Calculated properties

We ran DFT (PBE) on MgFeO2 (Pmmm) (+1% biaxial strain in the (001) plane, other dimensions held) and found that its mean distance to the nearest neighbour is 2.142 Å, its shortest distance from O to its first shell of neighbours is 2.142 Å and its longest distance from O to its first shell of neighbours is 2.167 Å. We ran PBE+D3(BJ) on HfSnSSe3 (P3m1) ((0001)-plane biaxial strain: +3%, cell clamped out of plane) and found that its mean distance to the nearest neighbour is 2.680 Å, its shortest distance from S to its first shell of neighbours is 2.578 Å and its longest distance from S to its first shell of neighbours is 2.578 Å. When GaAlAsBi (I2_12_12_1) (at the lattice parameters of GaAlAsSb) is calculated with DFT (r2SCAN), the mean distance to the nearest neighbour is 2.505 Å and the mean distance from the Bi site to its 4 nearest neighbours is 2.686 Å. When CuGaW2O8 (P2) ((100)-plane biaxial strain: +1.5%, cell clamped out of plane) is calculated with DFT (PBEsol), the mean distance to the nearest neighbour is 1.900 Å, the shortest distance from Cu to its first shell of neighbours is 2.079 Å and the longest distance from Cu to its first shell of neighbours is 2.222 Å. We ran DFT (PBE) on KAg2PS4 (I-42m) (on the lattice of KAg2SbS4) and found that its mean distance to the nearest neighbour is 2.405 Å and its mean distance from the P site to its 4 nearest neighbours is 2.093 Å. We ran DFT (PBEsol) on W2NbMoGe2Si6 (Pm) ((001)-plane biaxial strain: +2%, cell clamped out of plane) and found that its mean distance to the nearest neighbour is 2.625 Å, its shortest distance from W to its first shell of neighbours is 2.606 Å and its longest distance from W to its first shell of neighbours is 2.734 Å. We ran PBE+D3(BJ) on TiSeTe (P-3m1) ((0001)-plane biaxial strain: +2%, cell clamped out of plane) and found that its mean distance to the nearest neighbour is 2.641 Å, its shortest distance from Te to its first shell of neighbours is 2.813 Å and its longest distance from Te to its first shell of neighbours is 2.813 Å. We ran DFT (PBEsol) on Li2FeP2S6 (P312) ((0001)-plane biaxial strain: +1.5%, cell clamped out of plane) and found that its mean distance to the nearest neighbour is 2.201 Å, its shortest distance from Li to its first shell of neighbours is 2.621 Å and its longest distance from Li to its first shell of neighbours is 2.687 Å. When ZrSiC2 (P3m1) (at the lattice parameters of TiSiC2) is calculated with DFT (r2SCAN), the mean distance to the nearest neighbour is 1.905 Å and the mean distance from the Zr site to its 4 nearest neighbours is 2.058 Å. We ran DFT (PBE) on YAg2 (I4/mmm) (under +0.75% shear between [110] and [001]) and found that its mean distance to the nearest neighbour is 3.035 Å, its shortest distance from Y to its first shell of neighbours is 3.059 Å and its longest distance from Y to its first shell of neighbours is 3.090 Å. When Cu2TlSe2O10 (C2/m) ((001)-plane biaxial strain: +3%, cell clamped out of plane) is calculated with DFT (PBEsol), the mean distance to the nearest neighbour is 1.780 Å, the shortest distance from O to its first shell of neighbours is 1.624 Å and the longest distance from O to its first shell of neighbours is 1.880 Å. We ran DFT (PBEsol) on anatase-type ZrO2 (I4_1/amd) ((110)-plane biaxial strain: -3%, cell clamped out of plane) and found that its mean distance to the nearest neighbour is 2.027 Å, its shortest distance from O to its first shell of neighbours is 2.027 Å and its longest distance from O to its first shell of neighbours is 2.111 Å.